DFT results

## Si(001)-(2×1) with SB steps lacking rebonded edge atoms and H passivation away from the reaction site, reaction Ga(CH3)3(g) → Ga(CH3)2* + CH3* (dissociative adsorption) at two neighbouring atoms of a step's edge (bare Si and bare Si), 4.73 nm² surface cell
r²SCAN+rVV10 results
interatomic distance of the newly created Ga-Si bond in the reaction product: 2.42 angstrom
interatomic distance of the newly created C-Si bond in the reaction product: 1.89 angstrom